Calculated properties

rev-vdW-DF2 run on MoCl₄ on the Si-terminated tetragonal MoSi₂(112) surface at an initial I coverage of 5.6 atoms/nm², cell cross-section 1.24 nm^2 (remark: the surface itself rearranges; the layer rearranges into a higher form than its reference, and a lower one may exist; the search may have missed a lower arrangement of the layer) finished: closest Mo(ads)–Si(surf) contact = 2.45 Å, shortest adsorbate-surface Mo-Mo bond length = 3.27 Å, closest Cl(ads)–Si(surf) contact = 2.15 Å, r_max(Mo–Cl), adsorbate-internal bonds = 2.66 Å
HSE06 on r²SCAN geometries run on amorphous gallium-zinc oxide (2:1 Ga:Zn), Ga atom (bonded to 5 O; 2.59 Å from the defect) at interstitial H (charge -1; as a hydroxyl; nearest metals Ga at 2.4 Å, Ga at 2.6 Å, Ga at 2.9 Å, Zn at 3.0 Å and Ga at 3.1 Å) (remark: such values missed their lab check; a learned potential made the glass; metals trap two of the electrons) finished: ⁷¹Ga C_Q = -10.3 MHz
HSE06 on r²SCAN+rVV10 geometries run on w-AlN with 16.7% Y on the cation sublattice, ordered as complete columns parallel to c, mechanically free, Al₄₀Y₈N₄₈ cell, lowest of the unconstrained pathways found for reversing the polarization of 48 formula units (remark: not checked against measurements) finished: polarisation switching barrier = 73.0 meV per formula unit
PBEsol run on Ir (space group Fm-3m), randomly placed Ta atoms on Ir sites, 2.9 per 100 lattice sites finished: minimum Ta–Ta nearest-neighbor distance = 2.88 Å, d_min(Ta–Ir) = 2.63 Å, minimum Ir–Ir nearest-neighbor distance = 2.65 Å
harmonic transition-state theory on optB88-vdW//rev-vdW-DF2 run on dissociation of adsorbed Mo(CH₂CHCHCH₂)₃ into adsorbed Mo(CH₂CHCHCH₂)₂(CH₂CHCCH₂) and H on CO-precovered Mo(110) (9.1 CO per nm²), cell cross-section 1.75 nm^2 (remark: the same calculation in rev-vdW-DF2 missed its lab check on clean surfaces' barriers; any barrier to entering the layer is left out; may be too fast, as any rise to the separated fragments isn't counted) finished: log10(s_r) at 300 °C, with s_r the reactive sticking coefficient without blocking by the layer = -5.1
r2SCAN run on O vacancy in amorphous In-Ga-Sn-Zn oxide (In:Ga:Sn:Zn = 2:1:1:2), E_F − E_CBM = 0, Δμ = 0 with respect to ½O₂ (remark: a learned potential made the glass; not checked against measurements) finished: standard deviation of the formation energy over sites, charge state +2 = 0.73 eV
r2SCAN run on W (tungsten) (space group Im3̄m, cubic), ordered Ru-for-W substitution (1 per 16 W sites), W₁₅Ru cell in Pm-3m, no net charge, uniaxial-stress tension in [100], other stress components zero finished: length of the most stretched W–W bond at 0% tensile strain = 3.168 Å, length of the most stretched W–W bond at 1% tensile strain = 3.200 Å, length of the most stretched W–W bond at 2.5% tensile strain = 3.250 Å, length of the most stretched W–W bond at 5% tensile strain = 3.333 Å, length of the most stretched W–W bond at 7.5% tensile strain = 3.419 Å, length of the most stretched W–W bond at 10% tensile strain = 3.508 Å
rev-vdW-DF2 run on cluster of 3 Ta atoms on a MoTe₂ monolayer, without surface reaction (remark: the same calculation in r2SCAN+rVV10 missed its lab check; rests on an intact structure that is metastable against reacting with the surface) finished: flat-lying to heaped or upright conversion energy = 0.77 eV
HSE06 run on quartz (silica) (space group P3₂21, trigonal), Ir dopant on a Si site, charge -2, spin 1/2, about C1 symmetry, nucleus: O with 1 Si at 1.58 Å and 1 Ir at 2.05 Å, part of the defect, 2.05 Å from the atom with the most spin finished: ¹⁷O HFC principal value A_ii (lowest in magnitude) = 0.65 MHz, ¹⁷O HFC principal value A_ii (second largest in magnitude) = 0.96 MHz, oxygen-17 hyperfine interaction tensor eigenvalue farthest from zero = 1.65 MHz, core-polarization contribution to the ¹⁷O isotropic hyperfine coupling constant = -0.82 MHz
PBE0-D3(BJ)//ωB97X-D3(BJ) run on the gas-phase dissociative electron attachment e⁻ + GeMe3(NiPr2) → GeMe3⁻ + NiPr2 (remark: not checked against measurements) finished: 0 K thermochemical threshold energy = 1.86 eV
LDA run on polar orthorhombic (Pca21) Hf₀.₅Zr₀.₅O₂ with Ti on 12.5% of the cation sites, (111) epitaxial film, -2% biaxial strain, alloy modeled by one Hf₁₄Zr₁₄Ti₄O₆₄ SQS (remark: not checked against measurements) finished: calculated band gap (counting any defect levels) = 3.05 eV
HSE06 run on m-zirconium dioxide, Ag dopant on a Zr site, charge +2, spin 1/2, about C1 symmetry, nucleus: Ag with 6 O at 1.96 to 2.10 Å, part of the defect, 2.87 Å from the atom with the most spin (remark: transition-metal guests' couplings missed their lab check; a lower, rearranged state exists) finished: smallest-magnitude principal value of the ¹⁰⁷Ag hyperfine tensor = 2.75 MHz, intermediate-magnitude principal value of the ¹⁰⁷Ag hyperfine tensor = 3.14 MHz, principal ¹⁰⁷Ag hyperfine coupling constant of largest magnitude = 3.42 MHz, A_iso core-polarization term for ¹⁰⁷Ag = 0.02 MHz
r²SCAN + one-dimensional multiphonon theory with HSE06 coupling run on wurtzite zinc oxide, defect pair of a Sn dopant on a Zn site and H in an interstitial position, total magnetization (μB): 0 for q = +3, 1 for q = +2, metastable minimum for q = +3 (remark: one charge is never the lowest (negative U); the pair isn't bound at some charges; one vibration describes it poorly; from an extrapolated curve; near or past the s-wave limit, so it only shows fast capture; such values missed their lab check badly, and real capture can be far faster) finished: direct multiphonon electron capture cross-section at 300 K, charge state +3 = 1.7e-11 cm²
DD-PBE0 on HSE06 geometries run on wurtzite aluminum nitride, defect pair of a Hf dopant on an Al site and a Ti dopant on an Al site, charge -1, spin 3/2, about C1 symmetry, nucleus: N with 4 Al at 1.87 to 1.92 Å, 3.53 Å from the atom with the most spin (remark: the ground state is unsure) finished: a_iso(¹⁴N) = 4.83 MHz, dipolar hyperfine coupling T of ¹⁴N (A∥ = A_iso + 2T) = 0.47 MHz, e²Qq/h (¹⁴N) = -0.20 MHz, atomic spin population (Voronoi partitioning) = 0.042 electrons
RPBE at r²SCAN's lattice run on rutile germania, defect pair of a F dopant on an O site and a N dopant on an O site, charge 0, C2v symmetry, local vibrational mode: the highest of 2 (remark: its lab check passed, but had no case like this; may lie within the host's longitudinal optical band) finished: harmonic wavenumber ν̃ = 914 cm⁻¹
ωB97X-D3(BJ) run on the product complex of the gas-phase protolysis PtF6 + CH3C(O)OH → Pt(CH3C(O)O)F5 + HF, triplet finished: entropy difference ΔS vs. free reactants (298 K, 1 bar) = -129.5 J/(mol K), net charge of the first reactant fragment from Hirshfeld population analysis = -0.43 e, α minus β electron population on the first reactant's atoms = 1.07